Simulation summary

When the hcp Re(0001) / bcc W(110) junction (listed from the bottom up, matched at 15:14 surface cells, strained by up to 0.7%, each crystal's close-packed rows turned from the last one's by 11°) is calculated with DFT (r2SCAN) (remark: an idealized interface), the Bader charge per area on the lower Re (positive = electron loss) is -2.7 e/nm² and the net Bader charge per unit area of the upper W is 2.7 e/nm².